Calculated properties

[HSE06 ΔSCF] orthorhombic-phase (100) Hf₀.₅Zr₀.₅O₂ on top of a-SiO₂, Zr atom (bonded to 6 O at 2.07 to 2.59 Å; 2.0 Å from the defect's centre; 6.1 Å into the orthorhombic Hf0.5Zr0.5O2 from the interface) at an O vacancy (charge -2; 4.5 Å into the orthorhombic Hf0.5Zr0.5O2 from the interface) in a stack (remark: atoms' shifts narrowly missed their lab check; one small model of the interface; the alloy is an ordered stand-in): zirconium 3d binding-energy shift relative to the mean line inside defect-free orthorhombic Hf₀.₅Zr₀.₅O₂ = -2.56 eV
[HSE06 (partly with r²SCAN force constants) + T-matrix and Boltzmann transport] wurtzite ZnO (space group P63mc), N on O's site, charge +1, 2 unpaired electrons, no free-carrier scattering, 1e20 defects/cm³ (remark: the same calculation in r2SCAN missed its lab check on dopants that give free carriers; the defect's scattering is probably a little low; leaves out scattering by the defect's spin or reorientation; from a small supercell, whose images affect the defect strongly): average phonon-defect scattering rate at 1.5 THz due to force-constant changes only = 80 ns⁻¹, average phonon-defect scattering rate at 2 THz due to force-constant changes only = 81 ns⁻¹, average phonon-defect scattering rate at 3 THz due to force-constant changes only = 77 ns⁻¹, average phonon-defect scattering rate at 4 THz due to force-constant changes only = 53 ns⁻¹
[harmonic transition-state theory on r²SCAN+rVV10//rev-vdW-DF2] the reaction AlH2* → AlH* + H* on Al-terminated Ni2Al3(10-11) (remark: the same calculation in rev-vdW-DF2 missed its lab check on barriers): log10(k_1/s⁻¹), forward step, T = 200 °C = 10.8, log10(k_1/s⁻¹), forward step, T = 300 °C = 11.3, log10(k_1/s⁻¹), forward step, T = 400 °C = 11.7, log₁₀(k_−1/s⁻¹), reverse step, per site with θ = 1 for each reacting adsorbate, T = 300 °C = 8.9
[RPBE at r²SCAN's lattice] 4H-carborundum (space group P6₃mc), Sc–S complex (Sc_Si–S_C), 4H polytype, charge +1, C3v symmetry: average distance between the defect S atom and 3 neighboring Si atoms = 2.170 Å
[r²SCAN with HSE06 band edges] Si2CN4 (space group Aea2), Zn on Si's site, with chemical potentials relative to the elements of -0.88 eV for Zn and -2.98 eV for Si (remark: the host itself is unstable; the chemical potentials are unsure; not checked against measurements): formation energy at the VBM for charge state -2 = 7.46 eV, formation energy (E_F = E_g/2) = 1.69 eV
[DFT-r2SCAN] monoclinic hafnium(IV) oxide, Zr–Sn complex (Zr_Hf–Sn_Hf), charge -2 (remark: such values missed their lab check): initial-state shift in O 1s core-electron binding energy (ΔCEBE) from its perfect-crystal value, for a single atom 3.0 Å from the defect center = -0.43 eV, initial-state shift in O 1s core-electron binding energy (ΔCEBE) from its perfect-crystal value, for a single atom 3.2 Å from the defect center = -0.85 eV, initial-state shift in O 1s core-electron binding energy (ΔCEBE) from its perfect-crystal value, for a single atom 3.5 Å from the defect center = -0.81 eV, initial-state shift in O 1s core-electron binding energy (ΔCEBE) from its perfect-crystal value, for a single atom 3.8 Å from the defect center = -0.31 eV, initial-state shift in O 1s core-electron binding energy (ΔCEBE) from its perfect-crystal value, for a single atom 4.0 Å from the defect center = -0.76 eV, initial-state shift in O 1s core-electron binding energy (ΔCEBE) from its perfect-crystal value, for a single atom 4.1 Å from the defect center = -0.30 eV
[PBEsol on r²SCAN geometries] trimolybdenum silicide (space group Pm3̄n), solute Nb atoms, rich limits set by the pure elements or spontaneous vacancies, ignoring other compounds (remark: the same calculation in r2SCAN missed its lab check): equilibrium E_a for Mo-vacancy-assisted diffusion from the ground-state site, Mo-rich = 5.55 eV, equilibrium activation energy for diffusion by the Mo vacancy mechanism, relative to its most stable site (Si-rich limit) = 5.06 eV
[HSE06 on r²SCAN geometries] amorphous In-Ga-Zn oxide (In:Ga:Zn = 5:1:3), O atom (bonded to 1 Ga and 2 Zn at 1.89 to 1.95 Å), defect-free, quenched sample 6 (remark: such values missed their lab check; a learned potential made the glass): C_Q (e²qQ/h) of ¹⁷O = 4.22 MHz
[DFT-r2SCAN] amorphous oxide with a metal composition of In:Ga:Zn = 1:1:2, O atom (of a hydroxyl; neighbours Zn at 1.99 Å (which has 4 O), In at 2.27 Å (6 O), In at 2.36 Å (6 O); H at 0.967 Å; 0.97 Å from the defect) at interstitial H (charge +1; as a hydroxyl; nearest metals Zn at 2.4 Å, In at 2.6 Å, In at 2.7 Å, Zn at 2.9 Å and Zn at 3.0 Å) (remark: not checked against measurements; a learned potential made the glass; without the cell's charged background, about 0.2 eV higher per unit of positive charge; with the core hole its sign may differ): O 1s XPS binding energy shift (initial-state approximation) referenced to the mean of all O sites in the defect-free film = 0.97 eV, initial-state ΔBE(O 1s) vs. the same atom without the defect = 1.91 eV
[harmonic transition-state theory on rev-vdW-DF2] elementary step SiH(CH₃)₃* → Si(CH₃)₃* + H* on Cl-covered Mo(110) with 8.0 preadsorbed Cl atoms per nm², 1.12 nm² cell (remark: this method missed its lab check on clean surfaces' barriers; the layer rearranges into a higher form than its reference, and a lower one may exist; may be too fast, as any rise to the separated fragments isn't counted): log10(k_1/s⁻¹), forward step, T = 200 °C = 4.9, log10(k_1/s⁻¹), forward step, T = 300 °C = 6.1, log10(k_1/s⁻¹), forward step, T = 400 °C = 6.9, log10 of the reactive uptake coefficient at 300 °C, excluding site blocking by the layer = -6.9
[HSE06 on r²SCAN geometries] amorphous oxide with a metal composition of In:Ga:Zn = 4:1:1, In atom (bonded to 5 O at 2.06 to 2.31 Å) (the lower in coupling of 2 such), defect-free, quenched sample 5 (remark: such values missed their lab check, which had only other elements; a learned potential made the glass): ¹¹⁵In quadrupolar coupling constant C_Q = -238 MHz
[RPBE//rev-vdW-DF2] bond cleavage in CH₃O* yielding HCHO* + H* on ε-TaN(101̄1) terminated by N atoms: activation energy from the adsorbed reactant = 1.14 eV
[r²SCAN+rVV10] antipolar Pbca phase of HfO₂ with La substituted on 6.25% of the cation sites and 1.56% of the O sites vacant for charge compensation, clamped to the polar phase's (111) plane at -3% biaxial strain, in its own lowest orientation, one quasi-random Hf30La2O63 cell (remark: not checked against measurements): shortest pseudocubic lattice parameter = 4.962 Å, intermediate axis length of the pseudocubic unit cell = 5.031 Å, maximum pseudocubic lattice parameter = 5.198 Å
[DFT-r2SCAN] HfZrO4 (space group Pc), C on O's site, on the O site with 2 Hf + 2 Zr neighbours at a mean 2.19 Å, net spin 0 μB at charge +2 and 1 μB at charge +1, in a metastable form at charge +1 (remark: it has rearranged away from the named sites; one charge is never the lowest (negative U); the host also self-traps holes; such barriers missed their lab check, and real ones can be far lower): ΔE_b for hole capture, q = +1 (classical, from potential energy curves along the configuration coordinate) = 1.95 eV
[a mean-field microkinetic model on r²SCAN+rVV10//rev-vdW-DF2 (worse than guessing on published processes)] thermal ALD of ZrAl3 on Al-terminated D023-ZrAl3(110) from ZrCl4, then Al(CH3)3, then H2, doses: 10 Pa for 2 s then 100 Pa for 10 s then 100 Pa for 10 s, with 5 s purges (remark: this model missed its lab check; saturation is unsure, as dense layers rebuild the surface; the cycles deposit an excess of the co-reactant's metal, off the film's composition, with solid C favoured; the amount may depend on the film's assumed reach; the co-reactant alone keeps depositing its own metal): net number of Al atoms deposited per unit area per cycle at 400 °C = 68 atoms/nm², net number of Zr atoms deposited per unit area per cycle at 400 °C = 5.0 atoms/nm²
[harmonic transition-state theory on optB88-vdW//rev-vdW-DF2] surface decomposition of MoO₂I* to MoO₂* + I* on the Si termination of Mo₅Si₃(110) (remark: the same calculation in rev-vdW-DF2 missed its lab check on barriers; an earlier saddle may be higher; no saddle, and the path may rise further): log10(k_1/s⁻¹), forward step, T = 200 °C = 10.1, log10(k_1/s⁻¹), forward step, T = 300 °C = 10.6, log10(k_1/s⁻¹), forward step, T = 400 °C = 11.0, log₁₀(k_−1/s⁻¹), reverse step, per site with θ = 1 for each reacting adsorbate, T = 300 °C = 10.2